Simulation summary

the reaction SiHF3* → SiHF2* + F* on Mo/Si-terminated tetragonal MoSi2(110) by RPBE//rev-vdW-DF2 (remark: it probably has a faster way to split) => activation barrier from the adsorbed reactant 1.25 eV, energy of the transition state relative to the gas-phase reactant 0.74 eV
the reaction CH3CH2OH* → CH3CH2O* + H* on Mo(110) precovered with 2.9 (CH3)3CN per nm², 1.75 nm² cell by optB88-vdW//rev-vdW-DF2 (remark: the same calculation in rev-vdW-DF2 missed its lab check on clean surfaces' barriers) => activation barrier from the adsorbed reactant 0.39 eV, reverse activation barrier from the separately adsorbed products 1.91 eV